When the reaction O-H* + Mo(NtBu)2(NMe2)2 → O-Mo(NtBu)(NHtBu)(NMe2)2* (Mo(NtBu)2(NMe2)2 = bis(tert-butylimido)bis(dimethylamido)molybdenum) on methyl-terminated amorphous SiO2 with residual OH (2.8 Si-CH3 and 1.4 OH per nm²), a model of SiOCH (in-plane cell area 1.45 nm²) is calculated with HSE06-D3(BJ)//r2SCAN+rVV10 (remark: r2SCAN+rVV10 missed its lab check on barriers; one patch of a glass that a learned potential made; the slab may have a lower form), the energy barrier with respect to the adsorbed state is 0.44 eV and the saddle-point energy relative to the isolated reactants is -0.72 eV.

When the reaction Si-O + H2O → Si-OH + H-O of one molecule with one Si-O bond in non-crystalline Hf2Si2O5N2 (for a typical Si–O bond of 1.7 Å, with 3 O and 1 N neighbors on the attacked Si and 2 Si and 1 Hf on the leaving O, whose other bonds make angles of 121° and 127° with this bond) is calculated with rev-vdW-DF2 on r2SCAN+rVV10 geometries (remark: barely checked against measurements; a learned potential made the glass; other bonds change too; probably about 0.2 eV too low, to judge by coupled cluster on molecules; the search is unsure in glasses with a metal; includes the molecule's move from another atom, where it may react more easily), the activation energy relative to the molecule's lowest-energy state next to the bond is 1.92 eV.

We ran RPBE//r2SCAN+rVV10 on the reaction SiH2CH3* → SiH* + CH4(g) (elimination from an adsorbed fragment; the group's CH3 leaves with one of its own H atoms) at two bonded surface atoms (Si-SiH2CH3 and Si-H) on Si(110) surface with all other surface sites capped by H (in-plane supercell area 1.25 nm²) (remark: not checked against measurements) and found that its E_act, measured from the start of the reaction coordinate is 2.62 eV and its barrier for the back reaction of the adsorbed products is 1.07 eV.

When the reaction Ru(dmbd)(CO)3 → Ru(dmbd)(CO)2* + CO* (dissociative adsorption; dmbd = 2,3-dimethylbutadiene) on uncovered Ru(0001) surface (in-plane supercell area 1.01 nm²) is calculated with r2SCAN+rVV10 (remark: this method missed its lab check on barriers; a lower path may exist), the activation energy with respect to the adsorbed reactant is 0.11 eV, the energy of the transition state above the separated reactants is -3.91 eV and the activation energy for the back reaction is 0.07 eV.

We ran RPBE//r2SCAN+rVV10 on the reaction BH3(g) → BH2* + H* (dissociative adsorption) at the two atoms of one dimer (bare Ge and bare Ge) on clean Ge(001)-2×1, strained by −3.0% in its plane (2.41 nm² cell) (remark: r2SCAN+rVV10 missed its lab check on barriers) and found that its activation energy with respect to the adsorbed reactant is 0.20 eV and its energy of the transition state above the separated reactants is -0.64 eV.

We ran optB88-vdW//r2SCAN+rVV10 on the reaction MoOCl4 → MoOCl3* + Cl* on amorphous Al2O3 with 7.2×10¹⁴ OH/cm² (in-plane cell area 1.11 nm²) (remark: r2SCAN+rVV10 missed its lab check on barriers; includes a surface proton's move; one patch of a glass that a learned potential made; the saddle may be that of another motion; the slab has a lower form) and found that its energy barrier with respect to the adsorbed state is 1.19 eV.

We ran r2SCAN on r2SCAN+rVV10 geometries on the reaction Si-F + NH3 → Si-NH2 + HF of one molecule with one Si-F bond in fluorosilicate glass (SiOF) with 7% F (modelled as Si36F8O68) (at the bond with the lowest transition state found) (remark: barely checked against measurements; the glass is a bond-switching model; probably about 0.2 eV too low, to judge by coupled cluster on molecules) and found that its activation energy relative to the molecule's lowest-energy state next to the bond is 0.69 eV.

When the etch step *Si + *NH2 + HCl(g) → *Si-Cl + NH3(g) (HCl turning NH2 into NH3; once the site has reacted with 2 HCl) on β-Si3N4(0001) (clean surface) (A_cell = 1.50 nm²) is calculated with r2SCAN+rVV10 (remark: not checked against measurements; the surface is metastable, as it has a lower form), the reaction barrier measured from the adsorbed initial state is 0.55 eV, the ΔE_TS vs. isolated reactants is -0.19 eV, the transition-state energy relative to the adsorbed products is 2.04 eV and the overall energy barrier (largest increase from any state to a subsequent one, including desorption) is 2.20 eV.

We ran rev-vdW-DF2//r2SCAN+rVV10 on the reaction Si-H* + BuSH → Si-SBu* + H2 (BuSH = butanethiol) on 4H-SiC(0001), with one H on each top Si atom (0.98 nm² cell) (remark: r2SCAN+rVV10 missed its lab check on barriers; on the hexagonally stacked one of this polytype's two terraces) and found that its energy barrier with respect to the adsorbed state is 2.12 eV and its saddle-point energy relative to the isolated reactants is 1.74 eV.

When the reaction C5H13O3Si* + H2O → C5H14O3Si + OH* at a full inhibitor layer of trimethoxy(propyl)silane (bound by Si(nPr)(OMe)3 + H* → SiC5H13O2* + CH4O; 1.6 per nm²) on amorphous Ta2O5 with 4.7 OH per nm² (1.27 nm² cell) is calculated with r2SCAN+rVV10 (remark: this method missed its lab check on layers' densities and losses; one patch of a glass that a learned potential made; the slab has a lower form), the energy barrier with respect to the adsorbed state is 1.10 eV, the saddle-point energy relative to the isolated reactants is 0.55 eV, the ΔE, separated reactants → adsorbed products is -0.03 eV, the reaction energy from the separated reactants to the separated products is 1.46 eV and the gaseous product desorption energy is 1.49 eV.

We ran r2SCAN+rVV10 on the reaction As (adatom) + Sb (top layer) → As (top layer) + Sb (adatom) (an adatom's exchange into the top layer) on clean GaSb (110) (in-plane supercell area 1.58 nm²) (remark: not checked against measurements; a lower path may exist) and found that its forward activation energy is 0.71 eV, its activation energy for the back reaction is 0.83 eV and its effective energy barrier (largest climb from any state to any later state on the path) is 0.71 eV.

We ran r2SCAN+rVV10 on the etch step *OH + *OH → *O + H2O(g) (H2O forming from OH and a neighbouring OH; once the site has reacted with 2 HF) on uncovered (110) surface of TiO2 in the rutile structure (1.15 nm² slab cell) (remark: not checked against measurements; sensitive to the slab's thickness; the initial surface may have a lower form) and found that its barrier height is 1.38 eV and its E_TS − E_products(ads) is 0.87 eV.